Computed values

Crystal; Space group; Method; Log moment slope with log volume; Hydrostatic bulk modulus [GPa]; measured
V4Mn3Ga; Pmmm; DFT (r2SCAN); 1.64; 96.9; -
Ba6YCu3O11; No. 8; DFT (r2SCAN); 2.56; 82.1; -
CoRhIr4; No. 59; DFT (r2SCAN); 1.70; 322; -
Hf3VFe8; No. 160; DFT (r2SCAN); 1.09; 152; -
Mn3Pd20P6; No. 225; DFT (r2SCAN); 0.14; 168; -
Hf2Mn3Ga; No. 166; DFT (r2SCAN); 1.28; 99.1; -
V2CrB2; P4/mbm; DFT (r2SCAN); 13.4; 261; -
C15 HfCo2; No. 227; DFT (r2SCAN); 1.53; 184; bulk modulus 167 GPa